Simulation summary

We ran VASP (rev-vdW-DF2) on SiO₂ (ATO, 355 K, 0.8 bar) (20% Xe/Kr feed) and found that its separation selectivity is 15.1.